DFT results

orthorhombic TiCuZnCd [Pmmm] was studied in rSCAN, where its calculated band-gap energy equals 0.00 eV. cubic Au2Al [Fm-3m] was studied in GGA-PBEsol, where its electron-phonon coupling constant λ equals 0.400 and its mean free path l_e of conduction electrons at 300 K equals 14.25 nm. Within HSE, orthorhombic CsRb2KI4 [Cmmm] is found to have a CBM effective mass of 0.35 m0. tetragonal AgZrZn2 [P4/mmm] was studied in HSE, where its near-Fermi-level density of states (DOS, window half-width ≈ 0.2 eV) equals 0.460 states/eV per atom and its ⟨v_F⟩ equals 6.696 10⁵ m/s.